1. Co₃Mn₄Pt (space group Im-3m): PET-OMat-S (machine-learned potential) formation energy from the elements -0.11 eV/atom
2. ordered Hg₀.₂Zn₀.₈Te (space group R3m), +3% uniaxial strain along [1-100]: GGA-PBEsol lowest zone-centre optic mode frequency (negative when imaginary) 20.53 cm⁻¹
3. GaLiPdTi (space group F-43m): r2SCAN meta-GGA calculated density 6.772 g cm⁻³, nearest-neighbor distance averaged over all atoms 2.640 Å, a 6.096 Å, average distance from the Ga site to its 8 nearest neighbors 2.640 Å
4. InPS₂Se₂ (space group C2): r2SCAN meta-GGA a 8.320 Å, b-axis lattice constant 9.285 Å, lattice parameter c 5.817 Å, calculated density 3.772 g cm⁻³, nearest-neighbor distance averaged over all atoms 2.183 Å, interaxial angle β in the conventional cell 133.9 degrees
5. Sc3Au2Pt (space group P4/mmm): r2SCAN meta-GGA formation energy from the elements -1.03 eV/atom
6. CdPbSnS3 (space group Pmn21): PET-MAD-S 1.6 (machine-learned potential) polycrystalline shear wave velocity 1.912 km/s, ΘD (elastic) 218.8 K
7. AlGe₂O₆Ta (space group R-3m): MACE-MPA-0 (machine-learned potential) lowest zone-centre optic mode frequency (negative when imaginary) -33.88 cm⁻¹
8. La3Bi6SbAs2 (space group C2/m), +1% biaxial strain in the (010) plane: r2SCAN meta-GGA lowest zone-centre optic mode frequency (negative when imaginary) 16.98 cm⁻¹